First-principles data

Calculations on the reaction C4H7O2* → C4H7O* + O* at a full inhibitor layer of butanoic acid (bound by nPrCOOH → C4H7O2* + ½ H2; 6.3 per nm²) on bare Ru(0001) surface (1.57 nm² cell) with r²SCAN+rVV10 yield a Bader charge on the reacting Ru atom in the transition state of 0.28 e, a Bader charge on the reacting C atom in the transition state of 0.86 e and a Bader charge on the reacting O atom in the transition state of -0.89 e.